First-principles data

formula	case	functional	remark	out-of-plane electric field E$_{film}$ (negative if opposed to the polarization P) [MV/cm]
a shorted capacitor of polar (Pca21) Hf0.5Zr0.5O2 (001) between W(110) electrodes	8 cation planes thick, ordered alloy, bcc W strained to fit the film, abrupt single-domain model, polarization counted from cubic fluorite, with Ta in place of all the outermost cations and 1/2 O added for each outermost cation at its top interface, polarized toward the top interface	LDA on r2SCAN+rVV10 geometries	not checked against measurements	-1.6